[PBEsol] Al3 Cu1 Ge2 Y3 (10-10) (space group P-62m), 12.0 Å thick film: surface energy γ = 1.3 J/m2
[r2SCAN] Ca1 Cl1 Fe1 O2 (space group C2/m), Na-for-Ca substitution, 1 of 6 replaced (remark: not the ground state): computed largest energy gap near the Fermi level = 0.352 eV, computed energy of the lowest unoccupied state relative to the highest occupied state = 0.352 eV
[PBEsol] lithium chloride (100) (space group P42/mnm), 13.1 Å thick film: E_vac − E_CBM = 1.8 eV
[PBEsol] Cl1 I2 Rh1, Te-for-I substitution in a sheet, 1 of 16 replaced (remark: doubtful): E_vac − E_CBM = 5.1 eV
[WC] ordered CsK0.5Rb0.5HgTe (space group P4222) (remark: doubtful: it includes the strain energy of another functional's geometry): enthalpy of mixing ΔH_mix from the P4222 end members CsRbHgTe and CsKHgTe = 6.938 meV per atom
[HSE06] Ta4Nb5 (space group I4/mmm): DOS near E_F (about ±0.2 eV) = 1.166 states/eV per atom
[r2SCAN] Br2 Cl4 Cs2 Te1 (101) (space group I4/mmm), 12.2 Å thick film: ionisation energy = 6.1 eV
[r2SCAN] Fe6 Ge2 Si1 (space group P-62m): incompressibility = 175 GPa
[HSE12s] Co1 Ge1 Pt1 (space group P3m1): DOS near E_F (about ±0.2 eV) = 0.252 states/eV per atom, DOS spin polarization near E_F = 0.08 %, highest spin moment of any atom = 2.266 Bohr magnetons
[PBEsol] Ir1 Pt1 W2 (space group P4/mmm), neutral Pt monovacancy, 36-atom supercell, elemental reference states: formation energy E_f = 3.3 eV
[rMS-RPBEl] Mg1 O8 Sn7 (space group Amm2), two-dimensional crystal, 1L nanosheet (remark: doubtful): ionisation energy = 5.1 eV
[r2SCAN] Bi3 C2 Sb1 Y8 (space group Amm2): DOS near E_F (about ±0.4 eV) = 0.680 states/eV per atom, enthalpy of mixing ΔH_mix from the I4/mmm end members Y4CSb2 and Y4CBi2 = 1.041 meV per atom
[PBEsol] Ca1 Mg3 O12 Ti4 (space group Pm) (remark: doubtful: the cell and its end members may not have kept one structure): enthalpy of mixing ΔH_mix from the Pnma end members CaTiO3 and MgTiO3 = 14.51 meV per atom
[r2SCAN] Ge2 Rh1 Y1 Zn1 (100) (space group I-4m2), 6.0 Å thick film: ⟨d_NN⟩ = 2.565 angstrom, film thickness t from the outermost nuclear positions = 4.913 angstrom, minimum distance between any two atoms = 2.380 angstrom
[HSE06] lithium aluminum hydride (001) (space group I41/a), 7.8 Å thick film: computed minimum direct band gap = 5.488 eV
[PBEsol] Cs1 Fe2 S3 (space group C2/m): highest spin moment of any atom = 1.842 Bohr magnetons